PBEsol predicts that AlInPAs (11-20) (space group R3m, #160) (8.1 Å thick film) has a surface energy of 0.64 J/m2. LDA gives V<sub>Zr</sub> (q = 0) in TiZrS<sub>4</sub> (space group P-3m1, #164) (24-atom supercell) (remark: doubtful: the moment doesn't fit the electron count, so bands are partly filled on this k-mesh) a net spin moment of the cell of 1.379 μB and a largest spin moment on one atom of 0.118 μB. PBEsol predicts that an atomically thin sheet of indium(I) iodide (InI) (space group Cmcm, #63) (3 ML) has a computed band gap of 1.42 eV. HSE06@PBE gives GeSiO<sub>4</sub> (space group C222<sub>1</sub>, #20) a computed widest gap near the Fermi level of 6.309 eV and a computed gap between filled and empty levels of 6.309 eV. r2SCAN gives F<sub>i</sub> (q = 0) in ZnScInO<sub>4</sub> (space group R3m, #160) (28-atom supercell) (remark: doubtful: the moment doesn't fit the electron count, so bands are partly filled on this k-mesh) a net spin moment of the cell of 0.556 μB and a largest spin moment on one atom of 0.060 μB. PBEsol predicts that germanium(IV) sulfide (GeS<sub>2</sub>) (space group P3<sub>2</sub>21, #154) has a density of 3.365 g/cm³, a mean distance to the nearest neighbour of 2.234 Å, a lattice constant a of 5.800 Å, a lattice constant c of 6.949 Å and a mean distance from Ge to its 4 nearest neighbours of 2.239 Å. When GeS2 (phase not stated) is measured, the density is 2.94 g/cm³ (287 K). LDA predicts that V<sub>Ge</sub> (q = 0) in a sheet of GeSb<sub>2</sub>Se<sub>2</sub>Te<sub>2</sub> (28-atom supercell) (remark: doubtful) has an electron affinity of 5.24 eV. HSEsol gives TiGeO<sub>4</sub> (100) (space group Pmn2<sub>1</sub>, #31) (7.3 Å thick film) an electron affinity of 3.98 eV. AM05 predicts that Sn<sub>Si</sub> in CrCo<sub>2</sub>Si Heusler alloy (1 in every 8 substituted) (remark: doubtful: the average over energy may be far from the value at the Fermi level itself, and can even change the other way) has a spin polarisation near the Fermi level of 62.65 %. MACE-MPA-0 (machine-learned potential) predicts that TaWN2 (space group Pmm2) has a volume of 10.3 Å³/atom. PBE predicts that a neutral Nb vacancy in TiNbCN (space group R3m) (28-atom cell) has a density of states within about 0.4 eV of the Fermi level of 0.290 states/eV per atom. LDA predicts that Ga<sub>As</sub> (q = 0) (next to 2 Ga and 2 In) in Ga<sub>3</sub>InAs<sub>4</sub> (space group P-4m2, #115) (supercell size: 32 atoms, reference: pure elements) has a defect formation energy of 1.60 eV. LAK predicts that a neutral Mg vacancy (site 3 of 3) in Mg5ZnO6 (space group Cmmm) (24-atom cell) has a net spin moment of the cell of 2 μB and a largest spin moment on one atom of 0.247 μB. SevenNet-l3i5 (machine-learned potential) predicts that Cr<sub>Fe</sub> in Ni<sub>5</sub>CoFe<sub>2</sub> (space group Pmmm, #47) (1 in every 8 substituted) has a substitution energy of -0.05 eV. PBE+D3(BJ) gives Ge substituting for Al (site 3 of 3) in Ga5Al3Se8 (space group P3m1) (1 in 9) (remark: doubtful) a net spin moment of the cell of 0.123 μB and a largest spin moment on one atom of 0.016 μB. r2SCAN gives an orthorhombic InBAlAs₃(100) slab (space group Imm2) (9.6 Å film) a computed band gap of 0.00 eV. LAK predicts that V<sub>Zr</sub> (q = 0) (site 1 of 3) in Zr<sub>6</sub>C<sub>5</sub>N (space group P-3m1, #164) (supercell size: 36 atoms, reference: pure elements) (remark: doubtful: it includes the strain energy of another functional's geometry) has a defect formation energy of 6.64 eV. LDA gives NaGeSiN3 (space group Cm) a hole mass (harmonic mean over directions) of 1.570 m_e. PBE gives Ag<sub>2</sub>MgLi (space group P4/mmm, #123) a computed band gap of 0.00 eV. PBEsol predicts that HgMg3S2Te2 (space group P3m1) has a computed band gap of 0.50 eV. LDA gives SnCu<sub>2</sub>Ag (11-20) (space group P-6m2, #187) (6.1 Å thick film) (remark: doubtful: the cells may differ in a second way, such as a distortion that only some of them made, so their differences needn't come from the stated change) a surface energy of 1.08 J/m2. PBE+D3(BJ) predicts that rock-salt rubidium fluoride (001) (space group Fm-3m, #225) (11.5 Å thick film) has an ionization energy of 5.68 eV. r2SCAN gives Cd<sub>Sn</sub> (q = 0) in stannite copper cadmium tin selenide (supercell size: 32 atoms, reference: pure elements) (remark: doubtful: it includes the strain energy of another functional's geometry) a defect formation energy of 0.26 eV. PBE gives a thin (100)-oriented layer of MoW<sub>4</sub> (roughly 13 Å in thickness, corresponding to a {211} face of the cubic parent) a density of states within about 0.2 eV of the Fermi level of 0.726 states/eV per atom.